GGA-PBEsol gives monoclinic H$_8$Li$_3$N$_4$Na [No. 5] an average distance from Na to its 10 nearest neighbors of 2.516 Å and an average distance from Li to its 10 nearest neighbors of 2.297 Å.